First-principles data

| formula | symmetry | functional | bare Drude plasma energy [eV] | smallest principal Drude plasma energy ħω_p [eV] | energy of the lowest plasmon mode [eV] | quasi-static Q_LSPR (−ε1/ε2) at 633 nm | solar absorptance αs (opaque) [%] | visible light transmittance of a 10 nm film [%] |
|---|---|---|---|---|---|---|---|---|
| La4Ir2Au5 | #10 | DFT (r2SCAN) | 2.74 | 2.08 | 12.26 | 0.01 | 46 | 29 |
| HfCu2Zn3 | #191 | DFT (r2SCAN) | 4.86 | 4.31 | 12.93 | 0.42 | 38 | 30 |
| Pt2BiTe | P-3m1 | r²SCAN+rVV10 | 4.19 | 3.02 | 15.66 | 0.27 | 38 | 21 |
| La4Rh2Zn5 | #10 | DFT (r2SCAN) | 3.34 | 2.66 | 12.20 | 0.43 | 37 | 29 |